Calculated properties

| formula | case | theory | remark | result |
|---|---|---|---|---|
| dissociation of adsorbed Rh(CH2CHCH2)(CO)2 into adsorbed Rh(CH2CHCH)(CO)2 and H on H-precovered Rh(111) (9.9 H atoms per nm²) | 1.01 nm² cell | RPBE//rev-vdW-DF2 | the barrier may be too high, as the path starts above the reactants' lowest state | Ea from the adsorbed reactant 1.65 eV; transition-state energy relative to the gas-phase reactant 0.34 eV; coverage-induced shift of the transition-state energy from its clean-surface value, both relative to the gas phase 0.76 eV |
| dissociation of adsorbed HCOOH into adsorbed COOH and H on F-precovered Mo(321) (10.8 F atoms per nm²) | 1.11 nm² cell | rev-vdW-DF2 | this method missed its lab check on clean surfaces' barriers | Ea from the adsorbed reactant 0.64 eV; coverage-induced shift of the transition-state energy from its clean-surface value, both relative to the gas phase 1.46 eV |
| loss of H from Ir(acac)(CO)2* to give Ir(CH3C(O)CC(CH3)O)(CO)2* and H* on Ir(211) precovered by CO at 7.7 per nm² | 1.82 nm² cell, acac: acetylacetonate | rev-vdW-DF2 | this method missed its lab check on clean surfaces' barriers; an adsorbed state may be short-lived; it may split as it lands; the barrier may be far too high, as the path may not begin at the reactant's lowest pose | Ea from the adsorbed reactant 0.74 eV |
| reaction Ru(tmm)(CO)3* → Ru(tmm)(CO)2* + CO* on Ru(10-15) precovered with 8.9 O per nm² | 1.69 nm² cell, tmm: trimethylenemethane | RPBE//rev-vdW-DF2 | the layer rearranges into a higher form than its reference, and a lower one may exist; an adsorbed state may be short-lived; the layer has a lower arrangement that the search missed; the barrier may be far too high, as the path may not begin at the reactant's lowest pose; the search may have missed a lower arrangement of the layer | Ea from the adsorbed reactant 0.49 eV |